First-principles data

formula	space group	method	result
Zr2PtGe2	C2/m	r2SCAN	volume 18.1 Å³ per atom
AmNbO4	P2/c	r2SCAN	magnetic moment 0.00 μB per atom
SrCr2SnO6	R3	r2SCAN+U	electron density of states mass 0.66 m_e; effective density of conduction states at 300 K 1.3e+19 per cm³; distance to the next conduction band of its spin 0.51 eV; hole mass 11 m_e; hole density of states mass 16 m_e; effective density of valence states at 300 K 1.6e+21 per cm³
LaCoB5O10	P21/c	r2SCAN+U shifted to the HSE06 gap	onset of direct absorption at 1 per μm 5.16 eV; computed onset above band gap 0.06 eV; onset of direct absorption at 10 per μm 6.76 eV; direct absorption at 589 nm 0.00 per μm; efficiency of an ideal solar cell 0.5 μm thick by direct absorption 0.0 %